[r2SCAN+rVV10] Hf₃ZnO (Cmcm, no. 63) (remark: metallic, and in good metals electrons carry most of the heat): electronic thermal conductivity by Wiedemann Franz at 300 K (r2SCAN) = 16.00 W/(m K), Debye mean of the sound speeds = 2.94 km/s, highest sound speed in any direction = 5.18 km/s, lowest sound speed in any direction = 2.23 km/s, acoustic impedance of a polycrystal = 60.6 MRayl, least lattice thermal conductivity at 300 K by Cahill's model = 0.81 W/(m K)
[r2SCAN+rVV10] ordered Zr₀.₂₅Ti₀.₇₅N (Pm-3m, no. 221) (remark: metallic, and in good metals electrons carry most of the heat): electronic thermal conductivity by Wiedemann Franz at 300 K (r2SCAN) = 33.00 W/(m K), Debye mean of the sound speeds = 6.19 km/s, highest sound speed in any direction = 10.08 km/s, lowest sound speed in any direction = 5.18 km/s, acoustic impedance of a polycrystal = 56.3 MRayl, least lattice thermal conductivity at 300 K by Cahill's model = 1.62 W/(m K)
[r2SCAN meta-GGA] Cu₃Ag (P4/nmm, no. 129) (remark: metallic, and in good metals electrons carry most of the heat): electronic thermal conductivity by Wiedemann Franz at 300 K = 290.00 W/(m K), Debye mean of the sound speeds = 2.19 km/s, highest sound speed in any direction = 4.87 km/s, lowest sound speed in any direction = 1.20 km/s, acoustic impedance of a polycrystal = 42.1 MRayl, least lattice thermal conductivity at 300 K by Cahill's model = 0.76 W/(m K)
[r2SCAN meta-GGA] Ti₃Si₂ (P4/mbm, no. 127) (remark: metallic, and in good metals electrons carry most of the heat): electronic thermal conductivity by Wiedemann Franz at 300 K = 23.00 W/(m K), Debye mean of the sound speeds = 5.55 km/s, highest sound speed in any direction = 8.77 km/s, lowest sound speed in any direction = 4.18 km/s, acoustic impedance of a polycrystal = 36.4 MRayl, least lattice thermal conductivity at 300 K by Cahill's model = 1.28 W/(m K)
[r2SCAN meta-GGA] GaSnO2 (R-3m) (remark: metallic, and in good metals electrons carry most of the heat): electronic thermal conductivity by Wiedemann Franz at 300 K = 94.00 W/(m K), Debye mean of the sound speeds = 3.22 km/s, highest sound speed in any direction = 7.35 km/s, lowest sound speed in any direction = 2.15 km/s, acoustic impedance of a polycrystal = 39.6 MRayl, least lattice thermal conductivity at 300 K by Cahill's model = 1.01 W/(m K)
[r2SCAN meta-GGA] Ti₃AlC₂ (P6₃/mmc, no. 194) (remark: metallic, and in good metals electrons carry most of the heat): electronic thermal conductivity by Wiedemann Franz at 300 K = 43.00 W/(m K), Debye mean of the sound speeds = 6.27 km/s, highest sound speed in any direction = 9.43 km/s, lowest sound speed in any direction = 5.50 km/s, acoustic impedance of a polycrystal = 38.6 MRayl, least lattice thermal conductivity at 300 K by Cahill's model = 1.48 W/(m K)
[r2SCAN meta-GGA] La₂O (P4/mmm, no. 123) (remark: metallic, and in good metals electrons carry most of the heat): electronic thermal conductivity by Wiedemann Franz at 300 K = 13.00 W/(m K), Debye mean of the sound speeds = 2.26 km/s, highest sound speed in any direction = 4.20 km/s, lowest sound speed in any direction = 1.77 km/s, acoustic impedance of a polycrystal = 28.2 MRayl, least lattice thermal conductivity at 300 K by Cahill's model = 0.53 W/(m K)
[r2SCAN+rVV10] Sc₃Cu₄Si₄ (Immm, no. 71) (remark: metallic, and in good metals electrons carry most of the heat): electronic thermal conductivity by Wiedemann Franz at 300 K (r2SCAN) = 44.00 W/(m K), Debye mean of the sound speeds = 4.67 km/s, highest sound speed in any direction = 7.32 km/s, lowest sound speed in any direction = 3.98 km/s, acoustic impedance of a polycrystal = 36.0 MRayl, least lattice thermal conductivity at 300 K by Cahill's model = 1.17 W/(m K)